We ran PBEsol on Ge1 Ni3 Pd3 Si2 (P$\bar{6}$, No. 174) (under an applied pressure of 4 GPa) and found that its dilatation ΔV/V is -1.850 %.